hybrid DFT (HSE06) predicts that a B-on-Al substitution in MgTiIrAl (F-43m, cubic) has a (0/-) CTL above the VBM of 1.09 eV, a (0/-) CTL below the CBM of 0.54 eV, a (-/2-) CTL above the VBM of 1.31 eV and a (-/2-) CTL below the CBM of 0.32 eV. r2SCAN+rVV10 with HSE06 band edges predicts that a Ba-on-Rb substitution in Rb3Ac2BiS6 (C2/m, monoclinic) (site 4g at 0 0.33 0) (remark: further charges may be stable) has a (+/-) CTL above the VBM of 3.00 eV and a (+/-) CTL below the CBM of 0.76 eV.